Simulation summary

amorphous InGaZnO4 of low density (5.53 g/cm³), Zn atom (bonded to 4 O; to 5 O without the defect; 2.36 Å from the defect) at an O vacancy (charge +2; the missing O was bonded to 2 Ga and 3 Zn; nearest metals Zn at 2.1 Å, Ga at 2.2 Å, Zn at 2.4 Å, Zn at 2.4 Å and Ga at 2.8 Å)
functional: LAK on r2SCAN geometries
remark: such values missed their lab check; a learned potential made the glass; includes a lasting rearrangement of the glass
⁶⁷Zn C_Q: 15.9 MHz

amorphous 5:1:3 indium-gallium-zinc oxide, Zn atom (bonded to 3 O and 1 H; to 4 O without the defect; 1.65 Å from the defect) at an O vacancy holding one H (charge -1; as H on metal; the missing O was bonded to 1 Ga and 2 Zn; nearest metals Zn at 2.0 Å, Zn at 2.0 Å, Ga at 2.1 Å, In at 2.6 Å and Ga at 3.3 Å)
functional: HSE06 on r2SCAN geometries
remark: such values missed their lab check; a learned potential made the glass; metals trap two of the electrons, and in HSE06 such forms are almost never as stable as charge +1
⁶⁷Zn C_Q: 19.6 MHz

amorphous In-Zn oxide (In:Zn = 1:3), Zn atom (bonded to 4 O at 1.91 to 2.08 Å), defect-free, quenched sample 3
functional: HSE06 on r2SCAN geometries
remark: such values missed their lab check; a learned potential made the glass
⁶⁷Zn C_Q: 21.7 MHz

amorphous 1:1:4 indium-gallium-zinc oxide, Zn atom (bonded to 3 O; to 4 O without the defect; 1.94 Å from the defect) at an O vacancy (charge 0; the missing O was bonded to 4 Zn; nearest metals Zn at 1.7 Å, Zn at 1.9 Å, Zn at 1.9 Å, Zn at 3.0 Å and In at 3.4 Å)
functional: HSE06 on r2SCAN geometries
remark: such values missed their lab check; a learned potential made the glass; the sign means little, as η is near 1
⁶⁷Zn C_Q: -19.3 MHz